Calculated properties

ZrTi5N6 (C2/m); optB88-vdW; density of electronic states g(E) within roughly 0.4 eV on either side of the Fermi level: 0.427 states/eV per atom
GaIr2As (#187); PET-OMAD-S (machine-learned potential); bulk modulus K: 193 GPa
BiAg2PO6 (#146), [0001] axis strained uniaxially by +1.2%; DFT-LDA (remark: doubtful); density of electronic states g(E) within roughly 0.2 eV on either side of the Fermi level: 0.186 states/eV per atom
PbTiSr2O6 (#38); MACE-MPA-0 (machine-learned potential); formation energy from the elements: -2.52 eV/atom
TiPbO2S (#99), at 10 GPa; DFT (PBE); cell length a: 3.830 Å; c lattice constant: 5.215 Å; ρ_calc: 6.926 g cm⁻³; nearest-neighbor distance averaged over all atoms: 2.129 Å; minimum first-shell coordination distance d_min of Pb: 2.557 Å; longest Pb–neighbour distance in the first coordination sphere: 2.557 Å
Mn3Zn2In (P4/mmm), on the lattice of Mn3Zn2Al; revPBE; density of electronic states g(E) within roughly 0.2 eV on either side of the Fermi level: 0.655 states/eV per atom; near-EF spin polarization: -43.92 %; highest spin moment of any atom: 2.849 μB
Al5GaN6 (P31m); DFT-LDA; mean atomic volume: 10.3 Å3/atom
Bi2Sb2SeTe5 (R3m), -1.5% biaxial strain in the (0001) plane; DFT-LDA (remark: doubtful: the gap is so narrow that the bands may be crossed or inverted); calculated Eg^dir: 0.093 eV